Bi2PV3C6, atomically thin sheet
functional: optB88-vdW
remark: doubtful: it includes the strain energy of another functional's geometry
alloy formation energy referenced to the corresponding BiVC2 and PVC2 sheets: -73.21 meV/atom